Calculated properties

CuCd<sub>4</sub>P<sub>3</sub> (P-6m2, No. 187), at 1 GPa | DFT (PBE) | N(E) within ~0.2 eV of E<sub>F</sub>: 0.315 states/eV per atom
HfSTe, sheet | r2SCAN meta-GGA | N(E) within ~0.2 eV of E<sub>F</sub>: 0.085 states/eV per atom
PdNiSi<sub>2</sub> (P2<sub>1</sub>, No. 4) | TPSS | N(E) within ~0.2 eV of E<sub>F</sub>: 0.302 states/eV per atom
Sr<sub>2</sub>TiTaO<sub>6</sub> (P4/mmm, No. 123), +3% uniaxial strain along [100], other dimensions held | WC | N(E) within ~0.2 eV of E<sub>F</sub>: 0.211 states/eV per atom | strain energy per atom: 12.13 meV per atom | uniaxial normal stress (compression negative): 9.887 GPa
MnFe<sub>5</sub>Co (Cm, No. 8), +1.5% biaxial strain in the (100) plane | DFT (PBEsol) | N(E) within ~0.2 eV of E<sub>F</sub>: 0.970 states/eV per atom | spin polarization near the Fermi level: 41.85 % | maximum atom-resolved spin moment: 2.433 μB
MgAgAs-type LuAuSn | PW91 | N(E) within ~0.2 eV of E<sub>F</sub>: 0.076 states/eV per atom
rutile WO2 (P42/mnm) | RPBE | N(E) within ~0.2 eV of E<sub>F</sub>: 0.314 states/eV per atom
NbWS<sub>2</sub>Te<sub>2</sub> (P-6m2, No. 187) | r2SCAN meta-GGA | N(E) within ~0.2 eV of E<sub>F</sub>: 0.666 states/eV per atom
Mn6RuPtC2 (P4/mmm), on the lattice of Mn6RuPtN2 | DFT (PBE) (remark: doubtful) | N(E) within ~0.2 eV of E<sub>F</sub>: 0.740 states/eV per atom | spin polarization near the Fermi level: 24.76 % | maximum atom-resolved spin moment: 3.318 μB
AuInO<sub>2</sub> (P3m1, No. 156) | DFT (PBE) | N(E) within ~0.2 eV of E<sub>F</sub>: 0.422 states/eV per atom | ⟨v<sub>F</sub>⟩: 2.342 10⁵ m/s
Rh3Co7 (P3m1), +1% biaxial strain in the (0001) plane | DFT-LDA | N(E) within ~0.2 eV of E<sub>F</sub>: 1.158 states/eV per atom | spin polarization near the Fermi level: -14.39 % | maximum atom-resolved spin moment: 1.697 μB
Zn<sub>3</sub>TlPAs<sub>2</sub> (P-6m2, No. 187), -0.5% biaxial strain in the (0001) plane | r2SCAN meta-GGA | N(E) within ~0.2 eV of E<sub>F</sub>: 0.399 states/eV per atom | strain energy per atom: 0.484 meV per atom | average in-plane stress (σ<sub>xx</sub> + σ<sub>yy</sub>)/2 (tensile > 0): -0.721 GPa
Ti3Ir3GeSi2 (P-6) | r2SCAN meta-GGA | N(E) within ~0.2 eV of E<sub>F</sub>: 0.657 states/eV per atom
LiPtGa<sub>2</sub> (Fm-3m, No. 225) | DFT (PBE) | N(E) within ~0.2 eV of E<sub>F</sub>: 0.225 states/eV per atom | ⟨v<sub>F</sub>⟩: 10.77 10⁵ m/s
NbCo<sub>2</sub> (Fd-3m, No. 227) | DFT-LDA | N(E) within ~0.2 eV of E<sub>F</sub>: 1.556 states/eV per atom
SnWSe<sub>4</sub> (P2/m, No. 10) | r2SCAN+rVV10 | N(E) within ~0.2 eV of E<sub>F</sub>: 0.321 states/eV per atom
stannous sulfide (SnS) (P-6m2, No. 187) | DFT (PBE) | N(E) within ~0.2 eV of E<sub>F</sub>: 0.214 states/eV per atom | ⟨v<sub>F</sub>⟩: 6.660 10⁵ m/s
Cu<sub>2</sub>ZrP<sub>2</sub> (P-3m1, No. 164) | revPBE | N(E) within ~0.2 eV of E<sub>F</sub>: 0.141 states/eV per atom
W<sub>2</sub>Mo<sub>5</sub> (C2/m, No. 12) | DFT (PBE) | N(E) within ~0.2 eV of E<sub>F</sub>: 0.575 states/eV per atom
TaMoS3Se (P3m1), +2% uniaxial strain along [1-100], other dimensions held | DFT-LDA | N(E) within ~0.2 eV of E<sub>F</sub>: 0.434 states/eV per atom | strain energy per atom: 4.594 meV per atom | uniaxial normal stress (compression negative): 4.010 GPa
TiPt2PdSi4 (Pm), -4.5% biaxial strain in the (001) plane | DFT-LDA | N(E) within ~0.2 eV of E<sub>F</sub>: 0.578 states/eV per atom | strain energy per atom: 52.58 meV per atom | average in-plane stress (σ<sub>xx</sub> + σ<sub>yy</sub>)/2 (tensile > 0): -13.31 GPa
Nb2CN (P4/mmm), +3% shear strain between [001] and [110] | r2SCAN meta-GGA (remark: doubtful: the differences between the cells may be largely numerical noise or rounding) | N(E) within ~0.2 eV of E<sub>F</sub>: 0.434 states/eV per atom
titanium monosulphide (TiS) (P-6m2, No. 187) | GFN1-xTB (tight binding) | N(E) within ~0.2 eV of E<sub>F</sub>: 2.015 states/eV per atom | ⟨v<sub>F</sub>⟩: 0.616 10⁵ m/s
Nb<sub>4</sub>MoN<sub>5</sub> (R-3m, No. 166), at 20 GPa | DFT (PBEsol) (remark: doubtful) | N(E) within ~0.2 eV of E<sub>F</sub>: 0.452 states/eV per atom
Cu<sub>6</sub>GaSn (Pmm2, No. 25), -0.8% biaxial strain in the (001) plane | WC (remark: doubtful: the k-mesh, or the interpolation on it, may be too coarse) | N(E) within ~0.2 eV of E<sub>F</sub>: 0.276 states/eV per atom
TaWCo6 (P-6m2) | SCAN | N(E) within ~0.2 eV of E<sub>F</sub>: 0.853 states/eV per atom
IrCu<sub>3</sub> (R-3m, No. 166) | DFT-LDA | N(E) within ~0.2 eV of E<sub>F</sub>: 0.588 states/eV per atom | ⟨v<sub>F</sub>⟩: 4.731 10⁵ m/s
PbCdS2 (P4/mmm), at 6 GPa | MS2 | N(E) within ~0.2 eV of E<sub>F</sub>: 0.118 states/eV per atom
CdZn<sub>2</sub>Sn (F-43m, No. 216) | RPBE (remark: doubtful: the k-mesh, or the interpolation on it, may be too coarse) | N(E) within ~0.2 eV of E<sub>F</sub>: 0.369 states/eV per atom
VWS2Se2 (P-6m2, hexagonal), cell parameters taken from TaWS2Se2 | optB88-vdW | N(E) within ~0.2 eV of E<sub>F</sub>: 0.419 states/eV per atom | spin polarization near the Fermi level: -50.53 % | maximum atom-resolved spin moment: 0.727 μB
ordered In<sub>0.5</sub>Al<sub>0.5</sub> (R-3m, No. 166) | r2SCAN meta-GGA | N(E) within ~0.2 eV of E<sub>F</sub>: 0.403 states/eV per atom | ⟨v<sub>F</sub>⟩: 14.70 10⁵ m/s
rock-salt TiN (Fm-3m), +1.6% uniaxial strain along [111] | DFT (PBE) | N(E) within ~0.2 eV of E<sub>F</sub>: 0.431 states/eV per atom | ⟨v<sub>F</sub>⟩: 6.895 10⁵ m/s | strain energy per atom: 3.019 meV per atom | uniaxial normal stress (compression negative): 6.670 GPa